Simulation summary

According to PBEsol, the band of the C-C stretch of CH2 bonded to two C (mixed with the skeletal bend at CH2 bonded to two C; C-C stretch of CH2 bonded to C and N; one mode per cell) at the reacting site after the step O-H* + SiMe3(NC4H8) → O-SiMe2(NC4H8)* + CH4 on Q³ α-cristobalite SiO₂(101) surface (4.9 SiOH nm⁻²) (cell area 1.6 nm²) (remark: not checked against measurements; the product may have lower forms) has an infrared band strength per cell for out-of-plane polarisation of 29 km/mol.
At the r2SCAN+rVV10 level, the band of the O-H stretch of hydrogen-bonded OH bonded to Al and In (one mode per cell) at the reacting site before the step O-H* + O-AlCl2* → (O)2AlCl* + HCl (earlier: AlCl3 monomer binds at O-H and loses Cl as HCl) on amorphous InGaZnO4 with 6.9 OH per nm² (1.2 nm² cell) (remark: not checked against measurements; one small patch, and a learned potential made the glass; other bonds also changed, which the equation doesn't show) shows an infrared band strength per cell for out-of-plane polarisation of 210 km/mol.
At the r2SCAN+rVV10 level, the band of the rock of CH3 bonded to N (the 2nd highest in wavenumber of 3 such; 2 modes per cell) at the reacting site before the step N-Hf(NH2)(NMe2)2* + NH3 → N-Hf(NH2)2(NMe2)* + HNMe2 (earlier: Hf(NMe2)4 binds at N-H and loses NMe2 as HNMe2, then NH3 replaces the grafted group's NMe2 with NH2, releasing HNMe2) on β-Si₃N₄(0001) (NH₂: 6.0 nm⁻², NH: 6.0 nm⁻²) (cell area 1.5 nm²) (remark: not checked against measurements) shows an infrared band strength per cell for out-of-plane polarisation of 3.4 km/mol.
According to r2SCAN+rVV10, the band of the antisymmetric C-H stretch of CH3 bonded to Si (2 modes per cell) at the reacting site after the step SiH3CH3(g) → SiH3* + CH3* (at two bonded surface atoms (bare Si and bare Si)) on otherwise H-terminated Si(110) (cell area 1.3 nm²) (remark: not checked against measurements; the product may have lower forms) has an infrared band strength per cell for out-of-plane polarisation of 0.1 km/mol.